Calculated properties

Crystal  Case  Functional  Remark  Result
RuF₅(a) → RuF₄(a) + F(a) on the Ru(0001) surface with a preadsorbed hydrogen density of 11.8 atoms/nm²  simulation cell of 1.02 nm² in the surface plane  harmonic transition-state theory on RPBE//rev-vdW-DF2  may be too fast, as any rise to the separated fragments isn't counted  log₁₀ of the forward rate constant k_f (s⁻¹) at 200 °C 10.6; log₁₀ of the forward rate constant k_f (s⁻¹) at 300 °C 11.1; log₁₀ of the forward rate constant k_f (s⁻¹) at 400 °C 11.5; log10 of the unblocked reaction probability per gas-surface encounter at 300 °C (no blocking by the layer) 0.0
dissociation of adsorbed BHOC(CH₃)(CHC(CH₃)(O)) into adsorbed BOC(CH₃)(CHC(CH₃)(O)) and an adsorbed H atom on the (100) surface of Rh  -  harmonic transition-state theory on r2SCAN+rVV10//rev-vdW-DF2  the same calculation in rev-vdW-DF2 missed its lab check on barriers; a bond is so stretched that an adsorbate may be little more than its pieces  log₁₀ of the forward rate constant k_f (s⁻¹) at 200 °C 13.0; log₁₀ of the forward rate constant k_f (s⁻¹) at 300 °C 13.1; log₁₀ of the forward rate constant k_f (s⁻¹) at 400 °C 13.1